Simulation summary

orthorhombic CuAgO$_{2}$ (space group Pmmm) / GGA-PBEsol / intrinsic resistivity at 300 K 49.0 uOhm cm
In2GaTeSe2 (space group P3m1) / r2SCAN+SOC (remark: doubtful: it includes the strain energy of another functional's geometry) / E$_{f}$ -0.57 eV/atom
CdHg6S7 (space group R3m) / r²SCAN / ρ 7.042 g/cm^3 / ⟨d$_{NN}$⟩ 2.562 angstrom / lattice parameter a 4.188 angstrom / c-axis length 71.73 angstrom / ⟨d$_{NN}$⟩ (S site, 4-fold coordination) 2.564 angstrom
monoclinic ordered InSbSe$_{0.5}$S$_{0.5}$Te$_{2}$ (space group Cm) / LDA / ΔH$_{mix}$ relative to InSbSeTe$_{2}$ (C2/m) and InSbSTe$_{2}$ (C2/m) 3.794 meV per atom
hexagonal ZrYB$_{4}$ (space group P6/mmm), 1:1 superlattice / rev-vdW-DF2 / V/N 11.1 Å³ per atom
YTiP2 (space group R-3m) / GGA-PBEsol / intrinsic resistivity at 300 K 27.6 uOhm cm
CuAu-ordered Ga$_{0.5}$Al$_{0.5}$N, at a pressure of 16 GPa / GGA-PBEsol / hole conductivity effective mass (directional harmonic mean) 0.564 m0
rhombohedral ordered In$_{0.25}$Al$_{0.75}$As$_{0.5}$Sb$_{0.5}$ (space group R3m), -1.5% (0001) biaxial strain / r²SCAN / lowest Γ-point phonon frequency excluding acoustic modes (imaginary reported as negative) 41.74 cm⁻¹
monoclinic ordered CaSn$_{0.5}$Ge$_{0.5}$Se$_{2}$ (space group P2/m) / MS1 / V/N 26.3 Å³ per atom
AgAlSeTe (space group I212121) / r²SCAN / V/N 27.6 Å³ per atom
NiAlO3 (space group R-3) / r2SCAN+rVV10 / E$_{f}$ -2.15 eV/atom
orthorhombic ordered Ta$_{0.5}$Nb$_{2.5}$V$_{2}$ (space group Amm2) / HSE12 (remark: doubtful: it relaxed to a cell whose proportions differ from the given one's by over 8%) / D(E) averaged from about 0.4 eV below to about 0.4 eV above E$_{F}$ 0.962 states/eV per atom / ΔH$_{mix}$ relative to Ta$_{3}$V$_{2}$ (I4/mmm) and Nb$_{3}$V$_{2}$ (I4/mmm) 1.981 meV per atom